{"compound": "the reaction Al(N(CH3)2)2(CH3)* → Al(N(CH3)2)(CH3)* + N(CH3)2* on Al-terminated Al3Ta(110)", "method": "r²SCAN+rVV10//rev-vdW-DF2", "remark": "the same calculation in rev-vdW-DF2 missed its lab check", "activation barrier from the adsorbed reactant [eV]": 0.91, "energy of the transition state relative to the gas-phase reactant [eV]": -2.18}
{"compound": "the reaction Al(CH3)3* → Al(CH3)2* + CH3* on Ru(0001) precovered with 13.8 Al per nm²", "system": "1.02 nm² cell", "method": "optB88-vdW//rev-vdW-DF2", "remark": "the same calculation in rev-vdW-DF2 missed its lab check on clean surfaces' barriers; an adsorbed state may be short-lived; the surface itself rearranges", "activation barrier from the adsorbed reactant [eV]": 0.17}
{"compound": "*SiBr₃ → *SiBr₂ + *Br on C54-TiSi₂(111) (Si-terminated)", "method": "rev-vdW-DF2", "remark": "this method missed its lab check", "activation barrier from the adsorbed reactant [eV]": 0.12}
{"compound": "the reaction NH2N* → NHN* + H* on Mo(110)", "method": "optB88-vdW//rev-vdW-DF2", "remark": "the same calculation in rev-vdW-DF2 missed its lab check", "activation barrier from the adsorbed reactant [eV]": 1.12}
{"compound": "the reaction RhCl(PF3)2* → Rh(PF3)2* + Cl* on Rh(111) precovered with 3.8 NH per nm²", "system": "1.57 nm² cell", "method": "rev-vdW-DF2", "remark": "this method missed its lab check on clean surfaces' barriers; it may split as it lands", "activation barrier from the adsorbed reactant [eV]": 0.41}
{"compound": "the reaction SiH2(CH3)2* → SiH(CH3)2* + H* on Cu(111)", "method": "optB88-vdW//rev-vdW-DF2", "remark": "the same calculation in rev-vdW-DF2 missed its lab check", "activation barrier from the adsorbed reactant [eV]": 0.11, "energy of the transition state relative to the gas-phase reactant [eV]": -0.31}
{"compound": "decomposition of surface-bound BHBr to surface-bound BBr and hydrogen adatom on W(110)", "method": "r²SCAN+rVV10//rev-vdW-DF2", "remark": "the same calculation in rev-vdW-DF2 missed its lab check", "activation barrier from the adsorbed reactant [eV]": 0.29}
{"compound": "reaction Ir(acac)3* → Ir(CH3C(O)CC(CH3)O)(acac)2* + H* on Ir(111) precovered with 1.2 acac per nm²", "system": "1.61 nm² cell, acac: acetylacetonate", "method": "r²SCAN+rVV10//rev-vdW-DF2", "remark": "the same calculation in rev-vdW-DF2 missed its lab check on clean surfaces' barriers", "activation barrier from the adsorbed reactant [eV]": 0.30, "energy of the transition state less that on the clean surface, both relative to the gas [eV]": 0.32}
{"compound": "reaction NHNH* → 2 NH* on Mo/N-terminated β-Mo2N(001)", "method": "RPBE//rev-vdW-DF2", "activation barrier from the adsorbed reactant [eV]": 1.18, "energy of the transition state relative to the gas-phase reactant [eV]": -1.37}
{"compound": "bond cleavage in Ta(NH)F₂* yielding Ta(NH)F* + F* on ε-TaN(101̄1) terminated by N atoms", "method": "r²SCAN+rVV10//rev-vdW-DF2", "remark": "the same calculation in rev-vdW-DF2 missed its lab check; an earlier saddle may be higher", "activation barrier from the adsorbed reactant [eV]": 0.78}
{"compound": "AlH₂(N(CH₃)₃)(a) → AlH(N(CH₃)₃)(a) + H(a) on IrAl (110) with Al/Ir termination", "method": "r²SCAN+rVV10//rev-vdW-DF2", "remark": "the same calculation in rev-vdW-DF2 missed its lab check; a bond is so stretched that an adsorbate may be little more than its pieces", "activation barrier from the adsorbed reactant [eV]": 0.22}
{"compound": "reaction Sc(acac)* → Sc(CH3C(O)CHC(CH2)O)* + H* on Al/Sc-terminated Al3Sc(111)", "system": "acac: acetylacetonate", "method": "optB88-vdW//rev-vdW-DF2", "remark": "the same calculation in rev-vdW-DF2 missed its lab check", "activation barrier from the adsorbed reactant [eV]": 0.79}